First-principles data

Calculations on Hf<sub>0.5</sub>Zr<sub>0.5</sub>O<sub>2</sub> with the tetragonal P42/nmc structure (lattice-matched to the polar phase's (101) plane under -2% biaxial strain, own minimum-energy orientation, cation disorder from a single Hf<sub>16</sub>Zr<sub>16</sub>O<sub>64</sub> SQS) with r2SCAN+rVV10 yield a mean Born effective charge on Hf atoms of 5.32 e, a mean Born effective charge on Zr atoms of 5.40 e and a mean Born effective charge on O atoms of -2.68 e.

Calculations on the reaction Ni(CH3)* + F* + Al(CH3)3(g) → Ni(CH3)2* + AlF(CH3)2(g) at a top Ni atom (originally bonded to 5 F) on NiF<sub>2</sub>(110) slab (1.20 nm² slab cell) with RPBE//r2SCAN+rVV10 (remark: not checked against measurements; includes a rearrangement of the surface) yield an energy of reaction for ligand uptake of -0.54 eV.

Calculations on a bilayer of MoSSe (S-Mo-Se from the bottom) on WSe2 in AbA CbC stacking (sites lettered from the bottom, anions in capitals, strained to a common lattice) with rev-vdW-DF2 with spin-orbit coupling (remark: not checked against measurements) yield a valence band maximum at the K point with respect to the top-surface vacuum level of -4.469 eV, a layer-projected weight of the valence band maximum (VBM) on layer 1 from the bottom of 99 %, a layer-projected weight of the valence band maximum (VBM) on layer 2 from the bottom of 1 %, a K-valley conduction band edge E<sub>c</sub> relative to the vacuum level on the upper side of -4.025 eV, a CBM weight on layer 1 from the bottom of 0.00 % and a CBM weight on layer 2 from the bottom of 100 %.

With DD-PBE0 on HSE06 geometries, we obtain for substitutional Fe on the Sn site (Fe<sub>Sn</sub>) in cassiterite (O<sub>2</sub>Sn) (charge +1, spin 3/2, about D2h symmetry, nucleus: O with 1 Fe at 1.93 Å and 2 Sn at 2.12 Å, 1.93 Å from the atom with the most spin, mean of 2 alike) (remark: the ground state is unsure; the sign means little, as η is near 1) a ¹⁷O quadrupole coupling constant of 8.15 MHz.

Calculations on the SbOCl<sub>2</sub> + Cl⁺ dissociation channel of isolated SbOCl<sub>3</sub>⁺ with ωB97M-V//ωB97X-D3(BJ) (remark: not checked against measurements) yield a ΔE<sub>diss</sub>(0 K) of 5.41 eV.

Calculations on a Pca2_1 HfO<sub>2</sub> (101) slab in vacuum (8 cation layers) (top and bottom surfaces each with 1 adsorbed H<sub>2</sub>O per 36 Å² cell, polar direction c) with PBEsol on r2SCAN+rVV10 geometries (remark: not checked against measurements; includes the effect of the field from its faces' net charge; it may have no barrier to the lower form; only metastable) yield a slab energy in excess of the bulk crystal and free H<sub>2</sub>O at 0 K, divided by the total area of both surfaces of 0.949 J m-2 and an excess energy over the bulk monoclinic (P21/c) polymorph and free H<sub>2</sub>O molecules at 0 K of 329.5 meV per cation.

With LDA on rescaled PBEsol geometries, we obtain for the (11 -1 1) face of cubic Al (Fm-3m, #225) (non-reconstructed, misoriented from the (100) plane) (remark: not checked against measurements) a surface formation energy of 1.14 J m-2.

With r2SCAN, we obtain for a Zn atom (bonded to 5 O; to 4 O without the defect; 3.80 Å from the defect) at an O vacancy holding one H (charge -1; as H on metal; the missing O was bonded to 2 In and 2 Zn; nearest metals In at 1.6 Å, In at 1.9 Å, In at 2.5 Å, Zn at 2.5 Å and Zn at 2.8 Å) in amorphous indium gallium zinc oxide with an atomic ratio of In:Ga:Zn = 5:1:6 (remark: such values missed their lab check; a learned potential made the glass; it may ionize in a larger cell; metals trap two of the electrons, and in HSE06 such forms are almost never as stable as charge +1; includes a lasting rearrangement of the glass) a C_Q (e²qQ/h) of ⁶⁷Zn of -22.2 MHz and a η<sub>Q</sub> of 0.33.

Calculations on CHC adsorbed on Mo(111) (slab cell with a surface area of 1.2 nm²) with rev-vdW-DF2 (remark: the surface itself rearranges) yield a φ (coverage 13.3 nm⁻²) of 4.25 eV and a Bader net charge per adsorbed species (mean) at 13.3/nm² of -0.93 e.

With r2SCAN, we obtain for substitutional Pd on the Al site (Pd<sub>Al</sub>) in alpha-Al<sub>2</sub>O<sub>3</sub> (total spin moment of 1 μB in the -2 charge state and 0 μB in the -3 charge state) an offset ΔQ of the potential energy curve minima for charge states -2 and -3 of 6.26 amu^½ Å and a maximum ionic displacement between the -2 and -3 charge states of 0.58 Å.

Calculations on an O atom (bonded to 1 In, 1 Ga and 1 Zn; 1.86 Å from the defect) at interstitial H (charge -1; as a hydroxyl; nearest metals Ga at 2.3 Å, Zn at 2.5 Å, Zn at 2.5 Å, Zn at 2.5 Å and Ga at 2.6 Å) in amorphous In-Ga-Zn oxide (In:Ga:Zn = 4:2:3) with HSE06 on r2SCAN geometries (remark: such values missed their lab check; a learned potential made the glass; it may ionize in a larger cell; metals trap two of the electrons, and in HSE06 such forms are almost never as stable as charge +1) yield a ¹⁷O NMR quadrupolar coupling parameter C_Q of -3.42 MHz.

With RPBE//rev-vdW-DF2, we obtain for an adlayer of atomic Mo on Si-terminated hexagonal MoSi2(10-11) (1.07 nm² cell) (remark: not checked against measurements) an average formation energy per adsorbate with respect to solid Mo, 0.9 adsorbates/nm² of 0.89 eV.

Calculations on a surface O atom (bonded to H and Si, and to Ga of the adsorbate; donating an H bond to O; level with the adsorbate-free surface's top heavy atom) beside intact adsorbed GaEt3 on α-cristobalite SiO<sub>2</sub>(101) surface with 4.9 single silanol groups per nm² (coverage 0.61 × 10¹⁴ cm⁻²) with HSE06 ΔSCF on r2SCAN+rVV10 geometries (remark: its lab check passed, but had no case like this) yield an E<sub>B</sub>(O 1s) (adsorbate-free surface E<sub>vac</sub> = 0, calibrated to one experimental line) of 538.72 eV and a XPS chemical shift of O 1s from the substrate component of 0.77 eV.

Calculations on the isolated neutral Ge–Nb diatomic system (energy: CM frame, scattering: classical, potential: repulsive part, state: lowest found) with scalar-relativistic LDA (remark: not checked against measurements) yield a transport cross section at 100 eV of 4.30 Å², a transport cross section at 300 eV of 2.68 Å², a transport cross section at 1000 eV of 1.45 Å² and a transport cross section at 3000 eV of 0.781 Å².

Calculations on hexagonal BRh with PBEsol (remark: not checked against measurements) yield a λ<sub>e</sub>-ph of 0.162, a λ<sub>tr</sub> along the a axis of 0.179, a λ<sub>tr</sub>,c of 0.153 and an ω<sub>ln</sub> (log-averaged phonon frequency) of 24.1 meV.

Calculations on a free-standing HfO<sub>2</sub> slab (parent phase: tetragonal P42/nmc, orientation: (101), cation layers: 6) (indexed using lattice parameters 3.6, 3.6 and 5.2 Å, nothing adsorbed, 1 Mg-for-Hf substitution(s) with 1 O vacancy per 45 Å² cell, dopants at the film center) with one-shot HSE06 on r2SCAN+rVV10 orbitals and geometries (remark: not checked against measurements; includes the doped film's leaving its phase) yield a solution energy (taking up rock-salt MgO and giving off monoclinic HfO2) of -0.434 eV per Mg.

Calculations on O-deficient site (V_O) with 2 H added, close to the a-Al<sub>2</sub>O<sub>3</sub>/a-InGaZn<sub>4</sub>O<sub>7</sub> interface (0.4 Å from interface 2 on the amorphous Al<sub>2</sub>O<sub>3</sub> side) with r2SCAN (remark: one site in one model; the passivant doesn't stay bonded at the defect; this method missed its lab check) yield an O–H bond length in charge state +4 of 0.968 Å, a harmonic O-H stretch frequency at charge +4 of 3700 cm^-1, an anharmonic oxygen-hydrogen stretching wavenumber, charge +4 of 3518 cm^-1, a harmonic O-D stretching-mode wavenumber in the +4 charge state of 2693 cm^-1 and an anharmonic fundamental O–²H stretch wavenumber, charge state +4 of 2597 cm^-1.

With r2SCAN, we obtain for substitutional Zn on the Al site (Zn<sub>Al</sub>) in monoclinic Al<sub>3</sub>N<sub>4</sub>Y (Cm, #8) (ordered alloy, Wyckoff position 2a, coordinated by 4 N at an average distance of 1.96 Å) (remark: the spin is unsure) a N<sub>unpaired</sub> (q = +1) of 0.0, a N<sub>unpaired</sub> (q = 0) of 1 and a N<sub>unpaired</sub> (q = -1) of 0.0.

With r2SCAN+rVV10, we obtain for the reaction Si-CH3 + HCl → Si-Cl + CH4 of one molecule with one Si-CH3 bond in hydrogenated amorphous silicon carbonitride (a-SiCN:H, 39 at.% H, Si<sub>36</sub>N<sub>22</sub>C<sub>28</sub>H<sub>54</sub> cell) (average of 3 typical bonds) (remark: this method missed its lab check on reaction energies; the glass is a bond-switching model; many such bonds gave no path) a ΔE<sub>rxn</sub> (vs. free molecule + empty glass, by-product removed to the gas phase, negative = favourable) of -1.28 eV.

With r2SCAN on r2SCAN+rVV10 geometries, we obtain for the reaction Si-O + H2O → Si-OH + H-O of one molecule with one Si-O bond in amorphous Si<sub>40</sub>O<sub>70</sub> cell representing SiOₓ at x = 1.75 (single reaction site picked for a low TS: breaking bond 1.63 Å, first shell of attacked Si 4 O, first shell of leaving O 2 Si, angle at leaving atom 137°) (remark: not checked against measurements; the glass is a bond-switching model) an initial-state energy (molecule next to the bond) referenced to the free gas and the bare glass of -0.34 eV.

With PBEsol ΔSCF on r2SCAN+rVV10 geometries, we obtain for a Si atom (in C3H9Si; bonded to 3 C, and to O of the surface) of reacted SiMe3Cl (split into C3H9Si (on O) and Cl (on In)) on amorphous InGaZnO<sub>4</sub> surface at a coverage of 6.9 OH per nm² (coverage 0.86 × 10¹⁴ cm⁻²) (remark: not checked against measurements; one small patch, and a learned potential made the glass; the surface is metastable, as it has a lower form; other products may be lower) a core-level shift (CLS) of Si 2p3/2 relative to the Si atom with 3 C and one Cl as nearest neighbors in the free Me3SiCl molecule of -0.84 eV.

With ωB97M-V/SMD//B3LYP-D4 with no outer waters, we obtain for aqueous [Hf(NH2O)(OH)(H2O)5]²⁺ (distorted dodecahedral, singlet, ligand bound by 1 O on N and 1 amine N; ligand, in any protonation state: hydroxylamine) an ε<sub>HOMO</sub> of -10.302 eV, a LUMO eigenvalue (state may have diffuse character) of 0.402 eV, a ΔG<sub>solv</sub> (implicit solvent) of -979.0 kJ mol⁻¹ and a total dipole moment (COM origin) of 15.04 D.

Calculations on the Σ9 (114)[1-10] symmetric tilt grain boundary in CsCl-type IrAl with PBEsol with spin–orbit coupling + Landauer transport (remark: the same calculation in r2SCAN missed its lab check on pure metals' clean boundaries) yield an area-normalized resistance of 8.10 fΩ m², a mean reflection coefficient for electrons of 71.8 % and an area-normalized Landauer conductance of 0.08854 ×10¹⁵ S/m².

Calculations on the reaction C (second layer) + Ge (top layer) → C (top layer) + Ge (second layer) (direct exchange between the top two layers; the two bonded atoms swap places directly, with no adatom or vacancy to help) on 2×1 reconstruction of the clean Ge(001) surface (in-plane supercell area 2.56 nm²) with HSE06-D3(BJ)//r2SCAN+rVV10 (remark: not checked against measurements) yield an energy barrier of 2.07 eV and an activation energy of the reverse reaction of 2.23 eV.

Calculations on ring-C6 adsorbed on Ru(10-15) (ring-C6: a ring of bare carbon atoms) with rev-vdW-DF2 yield an adsorbate net charge from Bader charge analysis of -1.63 e, a work function change upon adsorption at one adsorbate per 1.35 nm² of 0.20 eV and a wavenumber of the stiffest harmonic adsorbate mode of 1062 cm^-1.

With rev-vdW-DF2, we obtain for the decomposition of surface-bound CHCHCHCHCHO to surface-bound CHCHCCHCHO and hydrogen adatom on Cu(111) (remark: this method missed its lab check) an E<sub>TS</sub> − E<sub>IS</sub>, with the adsorbed reactant as initial state of 1.12 eV.

With ωB97M-V//ωB97X-D3(BJ), we obtain for the gas-phase dissociative ionization e⁻ + pyrrole → C4H4N (SMILES C1=C[N]C=C1) + H⁺ + 2 e⁻ a minimum energy thermochemically required for the reaction at 0 K of 17.49 eV.

With transition-state theory on r2SCAN+rVV10, we obtain for HfCl4 adsorbed on a full inhibitor layer of bis(dimethylamino)dimethylsilane (bound by SiMe2(NMe2)2 → SiC6H17N2* + ½ H2; 0.7 per nm²) on bare Co(0001) slab (in-plane cell area 1.47 nm²) (remark: not checked against measurements; with estimated vibrations) an Arrhenius activation energy of molecular desorption at 250 °C of 2.34 eV, a base-10 logarithm of the Arrhenius A factor for non-dissociative desorption in s⁻¹ at 250 °C of 17.5, a base-10 logarithm of the rate constant for desorption of the intact molecule in s⁻¹ at 150 °C of -10.3, a base-10 logarithm of the rate constant for desorption of the intact molecule in s⁻¹ at 250 °C of -5.0 and a base-10 logarithm of the rate constant for desorption of the intact molecule in s⁻¹ at 350 °C of -1.4.

With transition-state theory on ωB97M-V//r2SCAN+rVV10, we obtain for the reaction N-[C3H7Cl2Si]* + HfCl4 → N-HfCl3* + [C3H7Cl2Si]Cl at a full inhibitor layer of trichloro(propyl)silane (bound by Si(nPr)Cl3 + H* → SiC3H7Cl2* + HCl; 2.6 per nm²), less one molecule per cell, on amorphous Si3N4 with 4.3 NH2 and 4.3 NH per nm² (1.16 nm² cell, gas at 10 Pa) (remark: not checked against measurements; an unconfirmed saddle; its edge-sharing tetrahedra may be unusually reactive; one patch of a glass that a learned potential made; the slab has a lower form; with estimated vibrations) an activation energy for reaction out of the adsorbed state from the Arrhenius equation at 250 °C of 1.31 eV, a base-10 logarithm of the unimolecular rate constant from the adsorbed state in s⁻¹ at 250 °C of 0.5, a log10(k_−1/s⁻¹) for the reverse step at 250 °C of 2.2 and a log10 of the fraction of impinging molecules that react at 250 °C of -12.3.

Calculations on polar orthorhombic (Pca21) ZrO2 with Ce on 6.25% of the cation sites, with the dopants filling adjacent cation planes in turn, normal to the polar phase's c axis (stress-free, Zr30Ce2O64 cell, single domain, axis 1 the long one and 3 along the polarization as counted from fluorite) with LDA (remark: not checked against measurements) yield a piezoelectric coefficient e<sub>33</sub> of -2.00 C/m2, a piezoelectric coefficient e<sub>31</sub> of -1.13 C/m2, a piezoelectric coefficient e<sub>32</sub> of -1.82 C/m2, a piezoelectric coefficient e<sub>15</sub> of -0.12 C/m2 and a piezoelectric coefficient e<sub>24</sub> of 0.78 C/m2.

With scalar-relativistic Hartree-Fock, we obtain for an isolated pair of neutral Rb and Sr atoms (lowest electronic state found, head-on collision, by centre-of-mass energy) (remark: not checked against measurements) a turning-point distance for a collision energy of 1000 eV of 0.634 Å and a turning-point distance for a collision energy of 3000 eV of 0.4518 Å.

With r2SCAN-D4//ωB97X-D3(BJ), we obtain for the gas-phase dissociative electron attachment e⁻ + BH(OtBu) → BH + OtBu⁻ (remark: not checked against measurements) a minimum energy thermochemically required for the reaction at 0 K of 3.77 eV.